amorphous GaZnO_x (Ga/Zn = 5/1), nearest metal to an H on metal at interstitial H (charge -1) by HSE06 ΔSCF on r2SCAN geometries (remark: not checked against measurements; a learned potential made the glass; without the cell's charged background, about 0.2 eV higher per unit of positive charge; some sites include a lasting rearrangement of the glass; most sites probably have a lower form) => Ga 2p core-level shift (CLS) averaged over 26 Ga sites and referenced to the mean Ga binding energy in the defect-free film -0.24 eV, Ga 2p BE shift vs. the defect-free film's Ga mean (lowest of 26 Ga sites) -0.77 eV, maximum ΔE_B(Ga 2p) over 26 Ga-occupied sites, referenced to the mean for Ga in the defect-free film 0.30 eV, Ga 2p core-level binding energy shift relative to the Ga average in the defect-free film, averaged over the 11 sites bonded to 3 O and 1 H -0.03 eV, Ga 2p core-level binding energy shift relative to the Ga average in the defect-free film, averaged over the 13 sites bonded to 4 O and 1 H -0.37 eV, Zn 2p core-level shift (CLS) averaged over 6 Zn sites and referenced to the mean Zn binding energy in the defect-free film 0.03 eV